{"compound": "amorphous SiO2 with 4.1 OH per nm²", "system": "band of the O-H stretch of hydrogen-bonded OH bonded to Si (the higher in wavenumber of 2 such; one mode per cell) at the reacting site before the step O-H* + SiH3(NiPr2) → O-SiH3* + HNiPr2, 1.5 nm² cell", "method": "PBEsol", "remark": "such values missed their lab check in r2SCAN+rVV10; one small patch, and a learned potential made the glass", "ν̃_harm [1/cm]": 3331}
{"compound": "4H-SiC", "system": "W interstitial, 4H polytype, charge +3, spin 1/2, about Cs symmetry, nucleus: Si with 4 C at 1.83 to 1.99 Å and 1 W at 2.50 Å, 2.5 Å from the atom with the most spin, mean of 2 alike", "method": "DD-PBE0 on HSE06 geometries", "net spin within the atom's Voronoi cell [electrons]": 0.026}
{"compound": "free pair of neutral potassium and copper atoms", "system": "lowest electronic state found, relative to the separate atoms", "method": "scalar-relativistic ωB97M-V", "remark": "not checked against measurements", "interaction energy at a separation of 0.5 Å [eV]": 1049.7, "interaction energy at a separation of 0.6 Å [eV]": 557.2, "interaction energy at a separation of 0.7 Å [eV]": 307.2, "interaction energy at a separation of 0.8 Å [eV]": 180.8, "interaction energy at a separation of 0.9 Å [eV]": 112.4, "interaction energy at a separation of 1 Å [eV]": 71.99}
{"compound": "reaction [Hf(OH)2(H2O)6]²⁺ + HF ⇌ [HfF(OH)(H2O)5]²⁺ + 2 H2O in aqueous solution", "method": "PBE0-D3(BJ)/SMD//B3LYP-D4 with 12 explicit outer waters", "remark": "not checked against measurements, and ωB97M-V/SMD's mean absolute error on binding constants is 1.8 log units", "base-10 logarithm of the equilibrium constant at 25 °C": 11.2}
{"compound": "bare Mo(110) slab", "system": "surface Mo atom (bonded to 10 Mo, and to N of the adsorbate; 0.1 Å above the adsorbate-free surface's top heavy atom; one of 3 alike) beside the adsorbed product of the step Hf(NMe2)4 → Hf(NMe2)3* + NMe2*, coverage 0.89 per nm²", "method": "PBEsol ΔSCF on r²SCAN+rVV10 geometries", "remark": "its lab check passed, but had no case like this; the product may have lower forms", "Mo 3d5/2 core-level binding energy relative to EF (calibrated against one experimental peak) [eV]": 227.73, "binding energy offset of the molybdenum 3d5/2 photoemission peak from the substrate's own peak [eV]": -0.16}
{"compound": "gaseous AlHF2", "system": "name: difluorohydridoaluminium", "method": "ωB97M-V without VV10//ωB97X-D3(BJ)", "remark": "not checked against measurements", "mean static electronic polarizability volume α′ [Å³]": 3.60}
{"compound": "a-Ga2O3:H_i", "system": "mean over samples", "method": "HSE06 + transition-state theory with r²SCAN prefactors", "remark": "a learned potential made the glass; the activation energy is too high, to judge by measurements", "activation energy for defect diffusion (charge +1, 100–400 °C) [eV]": 1.30}
{"compound": "In4AsP3", "space_group": "P-43m, no. 215", "system": "Ta interstitial, an ordered alloy", "method": "r²SCAN+rVV10", "remark": "the spin is unsure; a lower state may be missing", "unpaired-electron count n_unp at a net charge of +5": 0.0, "unpaired-electron count n_unp at a net charge of +4": 1, "unpaired-electron count n_unp at a net charge of +3": 2, "unpaired-electron count n_unp at a net charge of +2": 1, "local magnetic moment on the Ta atom in charge state +4, within its PAW sphere [μB]": 0.37, "local magnetic moment on the Ta atom in charge state +3, within its PAW sphere [μB]": 0.75}